{"formula": "B1 strontium sulphide", "xc": "DFT-r2SCAN", "remark": "without LO-TO splitting", "top zone-centre optical mode [cm^-1]": 185, "measured": "zone-centre TO phonon 194 cm⁻¹ (NaCl type)"}
{"formula": "Fe2CuNi", "sg": "P3m1", "xc": "DFT-PBE", "bare c-axis plasma frequency ωp,c [eV]": 4.787, "product of resistivity and electron mean free path, averaged over directions [10⁻¹⁶ Ω m²]": 8.566, "resistivity–mean free path product in the basal plane [10⁻¹⁶ Ω m²]": 7.147, "c-axis resistivity scaling figure of merit (ρ0λ) [10⁻¹⁶ Ω m²]": 14.21}